DFT results

Formula  Case  Theory  Remark  Ground-state q_Bader(Mo) [e]  net Bader charge of the core-ionized molybdenum atom, core-hole charge included [e]  max–min spread in initial-state Mo 3d5/2 chemical shifts among like atoms [eV]
adsorbate-free Mo(110)  surface Mo atom (bonded to H and 10 Mo; level with the adsorbate-free surface's top heavy atom; one of 2 alike) beside reacted SiH3Cl (split into SiH2 (on Mo), H (on Mo) and Cl (on Mo)), surface coverage 0.89 nm⁻²  r2SCAN on r2SCAN+rVV10 geometries  other products may be lower  0.13  -0.32  0.06